WSi2 in I4/mmm, interstitial Cl, under 1 bar each of HCl and H2, if no compound forms; RPBE on rescaled r²SCAN geometries (remark: not checked against measurements); log₁₀ c<sub>eq</sub> (dissolved Cl atoms per host atom, T = 100 °C) -133.5; log₁₀ c<sub>eq</sub> (dissolved Cl atoms per host atom, T = 400 °C) -76.4; log₁₀ c<sub>eq</sub> (dissolved Cl atoms per host atom, T = 800 °C) -49.8
Ag (silver) in Fm-3m, No. 225, point defect Cl<sub>i</sub>, in equilibrium with HCl and H<sub>2</sub> at 1 bar each, compound phases excluded; RPBE on rescaled r²SCAN geometries (remark: not checked against measurements); log₁₀ c<sub>eq</sub> (dissolved Cl atoms per host atom, T = 100 °C) -46.0; log₁₀ c<sub>eq</sub> (dissolved Cl atoms per host atom, T = 400 °C) -27.6; log₁₀ c<sub>eq</sub> (dissolved Cl atoms per host atom, T = 800 °C) -19.1